First-principles data

Compound	System	Method	Remark	Result
GaP (F-43m) with a substitutional carbon concentration of 1.5×10²¹ cm⁻³ (6.25% of the phosphorus sublattice)	periodic dopants in charge state q = 0, undoped lattice parameters from r2SCAN, w/o SOC	LAK on r2SCAN geometries	not checked against measurements	zone-folding-corrected Fermi velocity ratio vF(doped)/vF(undoped band) 0.97; band-unfolding weight on the Fermi surface 98 %; C character of the band at the Fermi surface 4.3 %; contribution of the replaced host atom to the band at the Fermi surface before doping 4.5 %
Zn2SnO4 (P4122) with W/(W+Zn) = 3.12% (7.7×10²⁰ cm⁻³)	periodic neutral impurity centers of point group 2, first coordination shell of 6 O, pristine r2SCAN lattice vectors, non-SOC calculation	DFT (r2SCAN)	not checked against measurements	zone-folding-corrected Fermi velocity ratio vF(doped)/vF(undoped band) 0.97; band-unfolding weight on the Fermi surface 97 %; W character of the band at the Fermi surface 2.2 %; contribution of the replaced host atom to the band at the Fermi surface before doping 0.6 %
V-doped InGaZnO4 (R3m, 11.1% of Ga sites substituted, 1.4×10²¹ cm⁻³)	crystalline, separate Ga and Zn layers, periodic dopants (q = 0, site sym. m), undoped r2SCAN cell, w/o SOC	DFT (r2SCAN)	not checked against measurements; another form is close in energy, and other methods may prefer it	ratio of doped to pristine conduction band velocity where EF would lie with one electron per dopant, corrected for the array's zone folding 0.86; unfolded CB spectral weight at EF assuming 1 e⁻ per dopant 80 %; V-derived fraction of the conduction band (CB) at the nominal Fermi level for one electron per impurity 13 %; percentage contribution of the replaced atom to the undoped conduction band, at the level it would fill to if each dopant gave one electron 1.8 %
yttrium-doped InP (F-43m) with a dopant concentration of 6.1×10²⁰ atoms/cm³ (3.12% of the indium replaced)	neutral dopant repeated periodically, cell clamped at the dopant-free r2SCAN+rVV10 lattice, SO coupling ignored	HSE06 on r2SCAN geometries	not checked against measurements	ratio of doped to pristine conduction band velocity where EF would lie with one electron per dopant, corrected for the array's zone folding 0.93; unfolded CB spectral weight at EF assuming 1 e⁻ per dopant 91 %; Y-derived fraction of the conduction band (CB) at the nominal Fermi level for one electron per impurity 2.8 %; percentage contribution of the replaced atom to the undoped conduction band, at the level it would fill to if each dopant gave one electron 1.8 %
HfS2(P-3m1):Cl_S 2.08%, 6.2×10²⁰ cm⁻³	non-SOC calculation, bulk layered phase, ordered array of charge-neutral dopants, undoped lattice constants from r2SCAN+rVV10	r2SCAN on r2SCAN+rVV10 geometries	not checked against measurements	zone-folding-corrected Fermi velocity ratio vF(doped)/vF(undoped band) 0.96; band-unfolding weight on the Fermi surface 87 %; Cl character of the band at the Fermi surface 0.3 %; contribution of the replaced host atom to the band at the Fermi surface before doping 0.4 %
AlP (F-43m) with a substitutional zinc concentration of 1.5×10²¹ cm⁻³ (6.25% of the aluminum sublattice)	periodic dopants in charge state q = 0, undoped lattice parameters from r2SCAN, w/o SOC	TASK on r2SCAN geometries	not checked against measurements	zone-folding-corrected Fermi velocity ratio vF(doped)/vF(undoped band) 1; band-unfolding weight on the Fermi surface 71 %; Zn character of the band at the Fermi surface 7.1 %; contribution of the replaced host atom to the band at the Fermi surface before doping 1.0 %
β-Ga2O3 (C2/m) with I on 5.56% of the O sites (3.2×10²¹ cm⁻³)	periodic array of neutral dopants, site beside 3 Ga (1 of them tetrahedral), at the undoped r2SCAN lattice, no spin-orbit coupling	LAK on r2SCAN geometries	not checked against measurements; the mass is rough, as the band is strongly mixed	zone-folding-corrected Fermi velocity ratio vF(doped)/vF(undoped band) 0.90
R-3c α-Ga2O3 with 1.56% Si_Ga (Si concentration 6.5×10²⁰ cm⁻³)	periodic dopants in charge state q = 0, undoped lattice parameters from r2SCAN, w/o SOC	DFT (r2SCAN)	not checked against measurements	zone-folding-corrected Fermi velocity ratio vF(doped)/vF(undoped band) 1; band-unfolding weight on the Fermi surface 99 %; Si character of the band at the Fermi surface 0.4 %; contribution of the replaced host atom to the band at the Fermi surface before doping 0.8 %
ZnO (P63mc) with Mn on 6.25% of the Zn sites (2.6×10²¹ cm⁻³)	periodic array of neutral dopants, at the undoped r2SCAN lattice, no spin-orbit coupling	DFT (r2SCAN)	not checked against measurements	ratio of doped to pristine conduction band velocity where EF would lie with one electron per dopant, corrected for the array's zone folding 1; unfolded CB spectral weight at EF assuming 1 e⁻ per dopant 98 %; Mn-derived fraction of the conduction band (CB) at the nominal Fermi level for one electron per impurity 2.0 %; percentage contribution of the replaced atom to the undoped conduction band, at the level it would fill to if each dopant gave one electron 2.6 %
tellurium-doped diamond (Fd-3m, 0.781% of C sites substituted, 1.4×10²¹ cm⁻³)	ordered neutral dopants, r2SCAN lattice parameters of the pristine host, site symmetry 3m, spin-orbit coupling neglected	LAK on r2SCAN geometries	not checked against measurements; another form is close in energy, and other methods may prefer it	ratio of doped to pristine conduction band velocity where EF would lie with one electron per dopant, corrected for the array's zone folding 0.91; unfolded CB spectral weight at EF assuming 1 e⁻ per dopant 70 %; Te-derived fraction of the conduction band (CB) at the nominal Fermi level for one electron per impurity 13 %; percentage contribution of the replaced atom to the undoped conduction band, at the level it would fill to if each dopant gave one electron 0.8 %
bromine-doped ZnTe (F-43m) with a dopant concentration of 5.6×10²⁰ atoms/cm³ (3.12% of the tellurium replaced)	neutral dopant repeated periodically, cell clamped at the dopant-free r2SCAN+rVV10 lattice, SO coupling ignored	HSE06 on r2SCAN geometries	not checked against measurements	zone-folding-corrected Fermi velocity ratio vF(doped)/vF(undoped band) 0.98; band-unfolding weight on the Fermi surface 94 %; Br character of the band at the Fermi surface 3.4 %; contribution of the replaced host atom to the band at the Fermi surface before doping 1.4 %
BN in the cubic F-43m structure with 1.56% of the B atoms replaced by Cd (1.3×10²¹ cm⁻³)	periodic dopants in charge state q = 0, undoped lattice parameters from r2SCAN, w/o SOC	LAK on r2SCAN geometries	not checked against measurements	unfolded valence-band group velocity relative to the undoped host at the one-hole-per-dopant Fermi level 0.87; Bloch spectral weight retained by the unfolded valence band at the level corresponding to one hole per dopant 77 %; Cd orbital weight in the valence band at EF for one hole per dopant 2.0 %; undoped valence-band weight on the to-be-substituted atom at EF for a hole density equal to the dopant density 0.3 %